| formula | system | theory | remark | result |
|---|---|---|---|---|
| gas-phase reaction Al(iPr-amd)I2 → Al(CH3)I2 + CH3CH(CH3)NCNCH(CH3)CH3 | iPr-amd: N,N'-diisopropylacetamidinate | RPBE//PBE0-D3(BJ) | the same calculation in ωB97M-V missed its lab check on main-group barriers; a bond opens before this saddle, over an unknown barrier | Eyring activation enthalpy at 298 K (single step) 213.5 kJ mol⁻¹ |
| baddeleyite-type HfO$_2$ | Mo at an interstitial site, charge +1, spin 1/2, about C1 symmetry, nucleus: O with 4 Hf at 2.14 to 2.36 Å, 2.82 Å from the atom with the most spin | r²SCAN on HSE06 geometries | - | ¹⁷O quadrupole coupling constant 0.65 MHz; N↑ − N↓ in the atom's Voronoi cell 0.049 electrons |